## LiCd3Ti4Al4Ga4 (space group Fmm2, No. 42)
MACE-MPA-0 (machine-learned potential) results
Hill shear modulus: 57.26 GPa
polycrystalline Young's modulus (Hill): 142.8 GPa
highest Γ-point phonon frequency of the simulation cell: 407.1 cm⁻¹
ΔE_mix vs. Pmm2 CdTiAlGa and Pmm2 LiTiAlGa: 6.695 meV/atom
polycrystalline Poisson's ratio ν (Hill average): 0.247
longitudinal acoustic velocity (polycrystalline average): 5.419 km/s

## Sc2Hf2Zr (space group R-3m, No. 166)
MACE-MPA-0 (machine-learned potential) results
Hill shear modulus: 33.78 GPa
polycrystalline Young's modulus (Hill): 85.45 GPa
elastic constant C11: 126.8 GPa
elastic constant C12: 39.82 GPa
elastic constant C13: 22.51 GPa
elastic constant C33: 123.5 GPa

## Cd4OSe2S (space group Pc, No. 7)
SevenNet-l3i5+D3(BJ) (machine-learned potential) results
Hill shear modulus: 12.49 GPa
polycrystalline Young's modulus (Hill): 35.09 GPa
highest Γ-point phonon frequency of the simulation cell: 373.7 cm⁻¹
ΔE_mix vs. Pmn21 Cd4OS3 and Pmn21 Cd4OSe3: -1.074 meV/atom
polycrystalline Poisson's ratio ν (Hill average): 0.404
longitudinal acoustic velocity (polycrystalline average): 3.722 km/s

## Zn2Ga2N2SO (space group Pm, No. 6)
PBEsol results
Hill shear modulus: 58.20 GPa
polycrystalline Young's modulus (Hill): 152.3 GPa
highest Γ-point phonon frequency of the simulation cell: 629.8 cm⁻¹
ΔE_mix vs. Pmc21 ZnGaNO and Pmc21 ZnGaNS: 66.60 meV/atom
polycrystalline Poisson's ratio ν (Hill average): 0.308
longitudinal acoustic velocity (polycrystalline average): 6.238 km/s